Simulation summary

formula; space group; method; minimum optical phonon frequency ω_min at the Γ point (imaginary modes negative) [1/cm]; ρph(300 K) in the ab plane [μΩ cm]; c-axis ρe-ph at 300 K [μΩ cm]; λep; mean free path of electrons at 300 K [nm]
PtCoNiAl₃; P4mm, no. 99; PBEsol; 82.67; 11.59; 10.42; 0.419; 17.35